Formula  Space group  Case  Functional  Remark  Result
monoclinic HfO2  -  vacancy-In pair (v_O–In_Hf), O site with Hf coordination number 3 and average bond distance 2.08 Å, supercell moment 0 μB for charge -1, 1 μB for charge -2  DD-r²SCAN  such values missed their lab check  vertical photoionization energy (electron release from charge -2) 1.54 eV
monoclinic ZrO2  P21/c  Ge on Zr's site, net spin 1 μB at charge +1 and 0 μB at charge 0  r²SCAN  the host also self-traps holes; such energies were too low in their lab check  vertical photoionization energy (hole release from charge +1) 1.00 eV